Computed values

| crystal | case | functional | remark | ΔE_seg (reference: same defect in bulk CoSi2, negative = segregation favored) [eV] |
|---|---|---|---|---|
| diffusion of the interstitial C along the coincidence interface of Si-terminated CoSi2(111) with Si-terminated 3C-SiC(111) | matched at 9:13 surface cells, rotated by 13.9°, SiC strained by 1.5% and 1.5% | DFT (r2SCAN) | this method missed its lab check; an idealized interface; the defect's lowest form includes an antisite, and might come apart; some host atoms leave their sites in the lowest form | -2.00 |
| diffusion of the interstitial O along the coincidence interface of Si-terminated CoSi2(111) with two sheets of graphene | matched at 3:7 surface cells, rotated by 10.9°, graphene strained by 0.1% and 0.1% | rev-vdW-DF2 | the same calculation in r2SCAN missed its lab check; an idealized interface | -1.39 |
| diffusion of the interstitial C along the coincidence interface of Si-terminated CoSi2(111) with N-terminated WC-type TaN(0001) | matched at 7:12 surface cells, rotated by 10.9°, TaN strained by -2.2% and -2.2% | DFT (PBEsol) | the same calculation in r2SCAN missed its lab check; an idealized interface; the defect's lowest form includes an antisite, and might come apart; some host atoms leave their sites in the lowest form; a lower structure may exist; the clean interface may be only metastable | -2.25 |